Simulation summary

Q: What does r2SCAN + spin-orbit coupling give for positive charge carriers (holes) in orthorhombic LaAsTe (Pnma) (remark: The undoped crystal's own electrons and holes change the coefficient by 10 μV/K or more up to 10¹⁸ per cm³ at 300 K, up to 10¹⁹ at 600 K and up to 10²⁰ at 900 K, and the second set's often at heavier doping and lower temperature too. Those values hang on the gap, and on giving electrons and holes the same relaxation time. r2SCAN usually makes a gap too narrow. HSE06 gives these bands a gap of 0.39 eV)?
A: The 300 K Seebeck coefficient when doped to 1e+18 carriers per cubic centimeter is 414 μV/K, the 300 K Seebeck coefficient when doped to 1e+19 carriers per cubic centimeter is 301 μV/K, the 300 K Seebeck coefficient when doped to 1e+20 carriers per cubic centimeter is 124 μV/K and the 300 K Seebeck coefficient when doped to 1e+21 carriers per cubic centimeter is 27 μV/K.

Q: What does r2SCAN + spin-orbit coupling give for positive charge carriers (holes) in monoclinic WSiO₅ (C2/c)?
A: The 300 K Seebeck coefficient when doped to 1e+18 carriers per cubic centimeter is 715 μV/K, the 300 K Seebeck coefficient when doped to 1e+19 carriers per cubic centimeter is 517 μV/K, the 300 K Seebeck coefficient when doped to 1e+20 carriers per cubic centimeter is 320 μV/K and the 300 K Seebeck coefficient when doped to 1e+21 carriers per cubic centimeter is 137 μV/K.

Task: estimate the HSE06 + spin-orbit coupling result for positive charge carriers (holes) in tetragonal ZnNi(CN)₄ (P4₂/mcm) (remark: The holes are so heavy that they may hop rather than move in bands, which the calculation assumes).
Answer: 300 K Seebeck coefficient when doped to 1e+18 carriers per cubic centimeter 810 μV/K, 300 K Seebeck coefficient when doped to 1e+19 carriers per cubic centimeter 611 μV/K, 300 K Seebeck coefficient when doped to 1e+20 carriers per cubic centimeter 412 μV/K and 300 K Seebeck coefficient when doped to 1e+21 carriers per cubic centimeter 209 μV/K

Task: estimate the HSE06 + spin-orbit coupling result for electron carriers in tetragonal RhSnSbO₆ (P4₂nm).
Answer: 300 K Seebeck coefficient when doped to 1e+18 carriers per cubic centimeter -353 μV/K, 300 K Seebeck coefficient when doped to 1e+19 carriers per cubic centimeter -169 μV/K, 300 K Seebeck coefficient when doped to 1e+20 carriers per cubic centimeter -64 μV/K and 300 K Seebeck coefficient when doped to 1e+21 carriers per cubic centimeter -39 μV/K

Task: estimate the HSE06 + spin-orbit coupling result for electron carriers in cubic Pd₃Ga₇ (Im-3m).
Answer: 300 K Seebeck coefficient when doped to 1e+18 carriers per cubic centimeter 2 μV/K, 300 K Seebeck coefficient when doped to 1e+19 carriers per cubic centimeter 2 μV/K, 300 K Seebeck coefficient when doped to 1e+20 carriers per cubic centimeter 3 μV/K and 300 K Seebeck coefficient when doped to 1e+21 carriers per cubic centimeter 0 μV/K

Q: What does r2SCAN + spin-orbit coupling give for positive charge carriers (holes) in La₂Zr₂O₇ pyrochlore?
A: The 300 K Seebeck coefficient when doped to 1e+18 carriers per cubic centimeter is 706 μV/K, the 300 K Seebeck coefficient when doped to 1e+19 carriers per cubic centimeter is 509 μV/K, the 300 K Seebeck coefficient when doped to 1e+20 carriers per cubic centimeter is 318 μV/K and the 300 K Seebeck coefficient when doped to 1e+21 carriers per cubic centimeter is 148 μV/K.

Q: What does HSE06 + spin-orbit coupling give for positive charge carriers (holes) in hexagonal CsMgI₃ (P6₃/mmc)?
A: The 300 K Seebeck coefficient when doped to 1e+18 carriers per cubic centimeter is 598 μV/K, the 300 K Seebeck coefficient when doped to 1e+19 carriers per cubic centimeter is 401 μV/K, the 300 K Seebeck coefficient when doped to 1e+20 carriers per cubic centimeter is 214 μV/K and the 300 K Seebeck coefficient when doped to 1e+21 carriers per cubic centimeter is 92 μV/K.

Q: What does HSE06 + spin-orbit coupling give for holes in Cu2BeSnSe4 (I-4)?
A: The 300 K Seebeck coefficient when doped to 1e+18 carriers per cubic centimeter is 515 μV/K, the 300 K Seebeck coefficient when doped to 1e+19 carriers per cubic centimeter is 320 μV/K, the 300 K Seebeck coefficient when doped to 1e+20 carriers per cubic centimeter is 148 μV/K and the 300 K Seebeck coefficient when doped to 1e+21 carriers per cubic centimeter is 60 μV/K.

Q: What does r2SCAN + spin-orbit coupling give for electrons in ZnBeSe2 (I-42d)?
A: The 300 K Seebeck coefficient when doped to 1e+18 carriers per cubic centimeter is -402 μV/K, the 300 K Seebeck coefficient when doped to 1e+19 carriers per cubic centimeter is -215 μV/K, the 300 K Seebeck coefficient when doped to 1e+20 carriers per cubic centimeter is -77 μV/K and the 300 K Seebeck coefficient when doped to 1e+21 carriers per cubic centimeter is -35 μV/K.

Task: estimate the HSE06 + spin-orbit coupling result for positive charge carriers (holes) in rhombohedral SrZr₄(AsO₄)₆ (R-3) (remark: The holes are so heavy that they may hop rather than move in bands, which the calculation assumes).
Answer: 300 K Seebeck coefficient when doped to 1e+18 carriers per cubic centimeter 775 μV/K, 300 K Seebeck coefficient when doped to 1e+19 carriers per cubic centimeter 577 μV/K, 300 K Seebeck coefficient when doped to 1e+20 carriers per cubic centimeter 378 μV/K and 300 K Seebeck coefficient when doped to 1e+21 carriers per cubic centimeter 175 μV/K

Task: estimate the HSE06 + spin-orbit coupling result for electron carriers in monoclinic Lu₂MoO₆ (C2/c) (remark: The electrons are so heavy that they may hop rather than move in bands, which the calculation assumes).
Answer: 300 K Seebeck coefficient when doped to 1e+18 carriers per cubic centimeter -689 μV/K, 300 K Seebeck coefficient when doped to 1e+19 carriers per cubic centimeter -490 μV/K, 300 K Seebeck coefficient when doped to 1e+20 carriers per cubic centimeter -291 μV/K and 300 K Seebeck coefficient when doped to 1e+21 carriers per cubic centimeter -88 μV/K

Q: What does r2SCAN + spin-orbit coupling give for positive charge carriers (holes) in orthorhombic Sr₂SnS₄ (Ama2)?
A: The 300 K Seebeck coefficient when doped to 1e+18 carriers per cubic centimeter is 675 μV/K, the 300 K Seebeck coefficient when doped to 1e+19 carriers per cubic centimeter is 477 μV/K, the 300 K Seebeck coefficient when doped to 1e+20 carriers per cubic centimeter is 282 μV/K and the 300 K Seebeck coefficient when doped to 1e+21 carriers per cubic centimeter is 101 μV/K.

Q: What does r2SCAN + spin-orbit coupling give for positive charge carriers (holes) in triclinic BaCu₂GeSeS₃ (P1) (remark: The undoped crystal's own electrons and holes change the coefficient by 10 μV/K or more up to 10¹⁸ per cm³ at 900 K, and the second set's often at heavier doping and lower temperature too. Those values hang on the gap, and on giving electrons and holes the same relaxation time. r2SCAN usually makes a gap too narrow. HSE06 gives these bands a gap of 1.60 eV)?
A: The 300 K Seebeck coefficient when doped to 1e+18 carriers per cubic centimeter is 449 μV/K, the 300 K Seebeck coefficient when doped to 1e+19 carriers per cubic centimeter is 256 μV/K, the 300 K Seebeck coefficient when doped to 1e+20 carriers per cubic centimeter is 95 μV/K and the 300 K Seebeck coefficient when doped to 1e+21 carriers per cubic centimeter is 23 μV/K.

Task: estimate the HSE06 + spin-orbit coupling result for electron carriers in monoclinic AgBi₃S₅ (C2/m).
Answer: 300 K Seebeck coefficient when doped to 1e+18 carriers per cubic centimeter -445 μV/K, 300 K Seebeck coefficient when doped to 1e+19 carriers per cubic centimeter -249 μV/K, 300 K Seebeck coefficient when doped to 1e+20 carriers per cubic centimeter -74 μV/K and 300 K Seebeck coefficient when doped to 1e+21 carriers per cubic centimeter -12 μV/K

Task: estimate the r2SCAN + spin-orbit coupling result for electron carriers in cubic Ba₂PbUO₆ (Fm-3m) (remark: The undoped crystal's own electrons and holes change the coefficient by 10 μV/K or more up to 10¹⁹ per cm³ at 600 K and up to 10²⁰ at 900 K, and the second set's often at heavier doping and lower temperature too. Those values, of which some even have their sign reversed, hang on the gap, and on giving electrons and holes the same relaxation time. r2SCAN usually makes a gap too narrow. HSE06 gives these bands a gap of 2.46 eV; The electrons are so heavy that they may hop rather than move in bands, which the calculation assumes).
Answer: 300 K Seebeck coefficient when doped to 1e+18 carriers per cubic centimeter -804 μV/K, 300 K Seebeck coefficient when doped to 1e+19 carriers per cubic centimeter -606 μV/K, 300 K Seebeck coefficient when doped to 1e+20 carriers per cubic centimeter -407 μV/K and 300 K Seebeck coefficient when doped to 1e+21 carriers per cubic centimeter -201 μV/K

Q: What does HSE06 + spin-orbit coupling give for positive charge carriers (holes) in orthorhombic WAlB (Cmcm)?
A: The 300 K Seebeck coefficient when doped to 1e+18 carriers per cubic centimeter is -16 μV/K, the 300 K Seebeck coefficient when doped to 1e+19 carriers per cubic centimeter is -16 μV/K, the 300 K Seebeck coefficient when doped to 1e+20 carriers per cubic centimeter is -15 μV/K and the 300 K Seebeck coefficient when doped to 1e+21 carriers per cubic centimeter is -9 μV/K.